{"formula": "Ga₄ISe₂S", "sg": "Cm", "xc": "PET-MAD-S 1.6 (machine-learned potential)", "formation energy per atom [eV/atom]": -0.37}
{"formula": "ordered WS₀.₂₅Se₁.₅Te₀.₂₅", "sg": "Cm", "xc": "rev-vdW-DF2", "formation energy per atom [eV/atom]": -0.53}
{"formula": "NbW₂C₃", "sg": "P3m1", "case": "P3m1 configuration, 17% heteroatomic pairs", "xc": "PW91", "formation energy per atom [eV/atom]": 0.28}
{"formula": "Mg2HgSeTe2", "sg": "P3m1", "xc": "WC", "formation energy per atom [eV/atom]": -0.70}
{"formula": "PbFe₂O₄", "sg": "Ama2", "xc": "MS2", "remark": "not the ground state; doubtful: it includes the strain energy of another functional's geometry", "formation energy per atom [eV/atom]": -1.12}
{"formula": "η-AuSn₄", "sg": "Ccce", "xc": "PBEsol", "formation energy per atom [eV/atom]": -0.13, "experimental value": "AuSn4 (η, PtSn4 type, Aea2): formation enthalpy -39.5 kJ/mol"}
{"formula": "LiFeAl₁₀O₁₇", "sg": "R3m", "xc": "PBE+U", "formation energy per atom [eV/atom]": -3.19}
{"formula": "Sr3PbTi2O9", "sg": "P4/mmm", "xc": "LDA", "remark": "doubtful: it includes the strain energy of another functional's geometry", "formation energy per atom [eV/atom]": -2.98}
{"formula": "ordered LiBa₀.₅Sr₀.₅H₃", "sg": "P4/mmm", "xc": "PBEsol", "formation energy per atom [eV/atom]": -0.56}
{"formula": "CdZn₆Se₂Te₅", "sg": "R3m", "xc": "PBE", "formation energy per atom [eV/atom]": -0.50}
{"formula": "GeSc₂Te₄", "sg": "Cccm", "xc": "SevenNet-0 (machine-learned potential)", "formation energy per atom [eV/atom]": -0.84}
{"formula": "VNbN₂", "sg": "P6₃/mmc", "xc": "AM05", "remark": "doubtful: it includes the strain energy of another functional's geometry", "formation energy per atom [eV/atom]": -1.16}
{"formula": "CuIn2SbS2", "sg": "I-4m2", "xc": "PET-MAD-S 1.6 (machine-learned potential)", "formation energy per atom [eV/atom]": -0.42}
{"formula": "VNbS4", "sg": "P-6m2", "xc": "LDA", "remark": "doubtful", "formation energy per atom [eV/atom]": -1.20}
{"formula": "MnNbSi₂", "sg": "P2₁", "xc": "AM05", "remark": "doubtful: it includes the strain energy of another functional's geometry", "formation energy per atom [eV/atom]": -0.45}
{"formula": "VPt2S3Se3", "sg": "P3m1", "xc": "LDA", "remark": "doubtful: it includes the strain energy of another functional's geometry", "formation energy per atom [eV/atom]": -0.60}
{"formula": "SbNbS₄", "sg": "Cmmm", "xc": "PET-OMAD-S (machine-learned potential)", "formation energy per atom [eV/atom]": -0.48}
{"formula": "Au2In3Sn", "sg": "R3m", "xc": "PBE", "remark": "doubtful: it includes the strain energy of another functional's geometry", "formation energy per atom [eV/atom]": -0.21}
{"formula": "YSc₂AlN₄", "sg": "I4/mmm", "xc": "r²SCAN+SOC", "remark": "doubtful: it includes the strain energy of another functional's geometry", "formation energy per atom [eV/atom]": -1.76}
{"formula": "ordered Ge₀.₅Sn₀.₅O", "sg": "P4/nmm", "xc": "rev-vdW-DF2", "formation energy per atom [eV/atom]": -1.33}
{"formula": "BaVS3", "sg": "P63/mmc", "xc": "LDA", "remark": "doubtful: it includes the strain energy of another functional's geometry", "formation energy per atom [eV/atom]": -1.55}
{"formula": "PdPtNi₆", "sg": "P4/mmm", "xc": "PBE", "remark": "doubtful: it includes the strain energy of another functional's geometry", "formation energy per atom [eV/atom]": 0.00}
{"formula": "Ba₂Sn₂N₃F₃", "sg": "Cm", "xc": "PBE", "formation energy per atom [eV/atom]": -1.20}
{"formula": "YReOs₂Si₂", "sg": "Cmmm", "xc": "SCAN", "remark": "doubtful: it includes the strain energy of another functional's geometry", "formation energy per atom [eV/atom]": -0.43}